Q: What does HSE06 give for Rh2YB2C (No. 139) (remark: doubtful: it includes the strain energy of another functional's geometry)?
A: The ΔH_f is -0.73 eV per atom.